First-principles data

We ran PBEsol (partly with r2SCAN force constants) + T-matrix on a selenium-on-oxygen substitution in MgO (uncharged) (remark: not checked against measurements) and found that its first (lowest) phonon-scattering resonance frequency, from phase shifts, whether sharp or broad is 4.9 THz.
When the Ga(C2H5)I2 + HI → GaI3 + C2H6 TS (protolysis, gas phase) (singlet-state reaction) is calculated with ωB97X-D3(BJ), the abs(ν_imag) is 1050 cm-1, the length of the additional Ga-H bond between the two reactants is 1.88 Å, the Ga-H Mayer bond order (extra bond between the reactants) is 0.13 and the total Hirshfeld charge of the reactant 1 fragment is -0.03 e.
When a surface Al atom (bonded to 3 N, and to Cl of the adsorbate; 1.7 Å below the adsorbate-free surface's top heavy atom; one of 2 alike) beside intact adsorbed AlCl3 on AlN (0001) face with adsorbed fluorine (F/top-layer Al atomic ratio = 0.75) (adsorbed at an areal density of 1.00/nm²) is calculated with r2SCAN on r2SCAN+rVV10 geometries (remark: the slab has an unscreened polarization field; partly dissociated, with a bond stretched by over 18%; at best metastable, as a reacted form is lower; a bond of the surface opens), the ground-state q_Bader(Al) is 2.40 e, the Bader charge of Al with the core hole (hole charge included) is 2.63 e and the range (max − min) of Al 2p3/2 shifts over like atoms in the initial-state approximation is 0.10 eV.
We ran PBEsol on HSE06 geometries on a substitutional tin atom next to interstitial chromium in Si (charge +1, spin 5/2, about C2v symmetry, nucleus: Sn with 4 Si at 2.52 to 2.61 Å and 1 Cr at 2.84 Å, part of the defect, 2.84 Å from the atom with the most spin) and found that its Voronoi atomic spin population ρ is 0.068 electrons.
When the reaction Rh(C2H4)2(Cp)* → Rh(cyclo[CCHCHCHCH])(C2H4)2* + H* on Rh(211) precovered with 7.9 NH per nm² (1.78 nm² cell) is calculated with harmonic transition-state theory on RPBE//rev-vdW-DF2 (remark: may be too fast, as any rise to the separated fragments isn't counted), the decadic logarithm of the reactive sticking coefficient at 300 °C in the absence of blocking by the layer is -20.6.
When a nickel-on-boron substitution in BN in F-43m, no. 216 (charge -1, spin 1, about Cs symmetry, nucleus: B with 4 N at 1.50 to 1.58 Å, 2.64 Å from the atom with the most spin, mean of 2 alike) is calculated with r2SCAN on HSE06 geometries, the ¹¹B quadrupolar coupling constant CQ is -0.66 MHz and the Voronoi atomic spin population ρ is -0.002 electrons.
We ran rev-vdW-DF2 on CH3C(CH2)N_ad → CH3CN_ad + CH2_ad on N-precovered CoSi2(111) (Si-term., 5.4 N_ad/nm²) (A = 1.12 nm²) (remark: this method missed its lab check on clean surfaces' barriers; the layer has a lower arrangement that the search missed; the barrier may be too high, as the path starts above the reactants' lowest state; the surface itself rearranges; may include a further rebuilding of the surface; the layer is metastable) and found that its ETS(covered) − ETS(clean), both relative to the gas phase is 0.13 eV.
When H2O on I/Mo(110) at an I precoverage of 6.2 atoms/nm² (A = 1.12 nm²) is calculated with RPBE//rev-vdW-DF2 (remark: the same calculation in rev-vdW-DF2 missed its lab check on clean surfaces), the adsorption energy, with more negative values meaning stronger binding is 0.07 eV and the change in adsorbate binding energy from the clean surface (positive = weakened, negative = strengthened) is 0.36 eV.
We ran r2SCAN+rVV10 on antipolar orthorhombic (Pbca) Hf0.5Zr0.5O2 with Ba on 3.12% of the cation sites and compensating vacancies on 1.56% of the O sites (clamped to the polar phase's (001) plane at +1% biaxial strain, in its own lowest orientation, one quasi-random Zr16Hf15BaO63 cell) and found that its mean atomic charge of Ba from Bader analysis is 1.54 e, its mean atomic charge of Hf from Bader analysis is 2.73 e, its mean atomic charge of Zr from Bader analysis is 2.68 e and its mean atomic charge of O from Bader analysis is -1.35 e.
When an ordered monolayer of the amine C4H11N (R-NH2 → RNH2*, R = butyl) on clean aluminum (111) surface (surface density 4.84 molecules per nm², 1 in each cell) is calculated with r2SCAN+rVV10 on rev-vdW-DF2 geometries (remark: this kind of calculation missed its lab check; such changes were mostly too negative; a thicker slab binds a little more weakly), the ΔΦ is -2.89 eV.
We ran r²SCAN on interstitial O at the Lomer edge dislocation in Ge in Fd-3m (Burgers vector 1/2⟨110⟩, line along ⟨110⟩, glide plane (001), core structure: 5/7 ring, one defect per 16.1 Å of line) (remark: the crystal between the cell's cores is strongly sheared) and found that its shortest interatomic distance from O in the bulk crystal (charge state 0) is 1.77 Å, its Löwdin charge of O in the bulk, charge state 0 is -0.75 e and its ΔV_rel (bulk, q = 0) is 13.6 Å3.
We ran r2SCAN on HSE06 geometries on a magnesium-on-aluminum substitution next to a silicon-on-aluminum substitution in θ-Al2O3 in C2/m, no. 12 (charge +1, spin 1/2, on the Al site with 4 O at a mean 1.77 Å and the Al site with 6 O at a mean 1.93 Å, about C1 symmetry, nucleus: Mg with 6 O at 1.98 to 2.12 Å, part of the defect, 2.12 Å from the atom with the most spin) (remark: HSE06, which gave the structure, may spread the hole too far; the isotropic part lacks core polarization) and found that its isotropic part of the ²⁵Mg hyperfine tensor is 1.44 MHz and its anisotropic ²⁵Mg hyperfine coupling constant b (A∥ = a + 2b) is -0.14 MHz.
When one impact of a neutral 25 eV Ar atom on fluorinated (-111) surface of monoclinic HfO2 with 18.3 fluorine atoms per square nanometer (incident at 55° from the normal, on a line that passes 1.85 Å from F 1.2 Å above the top and 0.91 Å from F 0.9 Å above the top, slab at 0 K) is calculated with r2SCAN+rVV10 on r2SCAN geometries (remark: not checked against measurements; one trajectory, not a mean), the E(relaxed slab) + E(departed species at rest) − E(initial slab) − E(free projectile) is 0.65 eV.
We ran rev-vdW-DF2 on the band of the bend of OH bonded to Si (mixed with the Si-O stretch of OH bonded to Si; motion of the slab's own bonds; the higher in wavenumber of 2 such; one mode per cell) at the reacting site after the step O-HfCl3* + H2O2 → O-HfCl2(OOH)* + HCl (earlier: HfCl4 binds at O-H and loses Cl as HCl) on (101)-oriented alpha-cristobalite SiO2 with 4.9 Q3 Si-OH surface sites per nm² (simulation cell of 1.6 nm²) (remark: not checked against measurements; the product may have lower forms) and found that its per-cell infrared absorption intensity for light polarized normal to the surface is 5.1 km/mol.
We ran r²SCAN on interstitial H in an amorphous HfO2/amorphous SiO2 stack between TiN(001) electrodes with 1.7 extra O per nm² (4.0 Å from the electrode's outer plane at interface 1 (with the amorphous HfO2), in the amorphous HfO2, 8.6×10¹³ per cm²) (remark: one site in one model; includes a wider rearrangement of the stack; only one void was searched; not checked against measurements) and found that its E_f(EF,electrode) relative to molecular H2 is 0.03 eV.
When an O atom (bonded to 1 In and 3 Zn; 2.89 Å from the defect) at an O vacancy holding two H (charge +2; as one H on metal and a hydroxyl; the missing O was bonded to 2 In and 1 Zn; nearest metals Zn at 1.8 Å, In at 2.2 Å, In at 2.5 Å, In at 3.4 Å and In at 3.4 Å) in a-In-Zn-O (cation ratio In:Zn = 5:1) is calculated with HSE06 on r2SCAN geometries (remark: such values missed their lab check; a learned potential made the glass; the sign means little, as η is near 1), the ¹⁷O NMR quadrupolar coupling parameter C_Q is -2.63 MHz.
When a gold-on-gallium substitution in GaP (charge -2, atom: P with 3 Ga at 2.31 Å and 1 Au at 2.39 Å, 2.4 Å from the defect) is calculated with PBEsol ΔSCF on r2SCAN geometries (remark: such values missed their lab check, which had only other elements; one k-point can split like atoms by about 0.3 eV), the change in phosphorus 2p binding energy from its perfect-crystal value is -0.88 eV.
We ran rev-vdW-DF2//r2SCAN+rVV10 on the etch step (*N)2(*NH)SiH + HF(g) → (*N)(*NH)SiHF + *NH (HF breaking the Si-N back bond (to *N)) on β-Si3N4(0001) with 6.0 Si-H and 6.0 NH per 100 Å² (in-plane cell area of 1.50 nm²) (remark: not checked against measurements) and found that its E_ads of the reactant (negative if bound) is -0.48 eV, its energy of reaction (infinitely separated reactants to product) is 0.08 eV and its reaction energy from separated reactants to product at the most favorable site found is -0.39 eV.
We ran r²SCAN on a strontium-on-zirconium substitution next to interstitial hydrogen in m-ZrO2 (ground-state structure at each charge state q) (remark: the pair may not be bound; not checked against measurements) and found that its V_rel (q = -3, EF = VBM) is 18.6 Å3, its relaxation volume at charge -3, Fermi level at the bottom of the conduction band is 18.2 Å3, its ∂E^f/∂ε_biax, (001) plane, tensile ε > 0, q = -3, EF = VBM is -290 meV/% and its linear coefficient of E_f(ε) for uniaxial stress in the [100] direction, ε > 0 in tension, charge state -3, εF at the VBM is -177 meV/%.
We ran r²SCAN on an O atom (bonded to 3 Ga; 3.25 Å from the defect) at interstitial H (charge -1; as a hydroxyl; nearest metals Ga at 2.5 Å, Ga at 2.8 Å, Ga at 2.8 Å, Ga at 2.8 Å and Zn at 3.2 Å) in amorphous Ga-Zn oxide (Ga:Zn = 5:1) (remark: not checked against measurements; a learned potential made the glass; metals trap two of the electrons; without the cell's charged background, about 0.2 eV higher per unit of positive charge; with the core hole its sign may differ) and found that its initial-state O 1s core-level binding energy shift relative to the O average in the defect-free film is -0.34 eV and its initial-state contribution to the O 1s binding energy shift, referenced to the same atom with no defect present is -0.03 eV.
We ran one-shot HSE06 on r2SCAN+rVV10 orbitals and geometries on the 6-cation-layer rutile (P42/mnm) GeO2(110) slab in vacuum (unpassivated slab, 2×1 in-plane supercell, 1 Hf in place of Ge per 36 Å², dopants mid-slab) (remark: not checked against measurements) and found that its solution energy (taking up monoclinic HfO2 and giving off rutile GeO2) is 1.447 eV per Hf.
When the reaction NH2(surface) + HCl(g) → Cl(surface) + NH3(g) on GaN(0001), with NH2 on three in four of the top Ga atoms and NH3 on the rest, after replacing 5.7 NH2 per nm² by Cl (1.05 nm² cell) is calculated with r2SCAN+rVV10 (remark: not checked against measurements; the polar slab has an unscreened field), the integral reaction energy at this coverage, averaged from zero coverage is -1.00 eV and the interval-averaged reaction energy (coverage from 2.9/nm² to the current coverage) is -0.84 eV.
When gaseous ReCl4 (name: rhenium tetrachloride) is calculated with binary-encounter-Bethe (BEB) theory on G0W0 levels//ωB97X-D3(BJ) (remark: not checked against measurements), the peak electron-impact TICS is 18.9 Å² and the E(σ_max) for electron-impact ionization is 69 eV.
When Ga vacancy point defect near the junction of GaN(0001) and Al0.5Ga0.5N lattice-coherent with it in the plane (6.2 Å deep in GaN from interface 1, the Ga-polar (0001) face of GaN in contact with Al0.5Ga0.5N, 4-fold N coordinated) is calculated with HISS (remark: one site in one model; the defect moves or rebonds away from this site; the same calculation in HSE06 missed its lab check), the effective correlation energy U (negative for negative-U behavior), charge state +3 is 0.84 eV.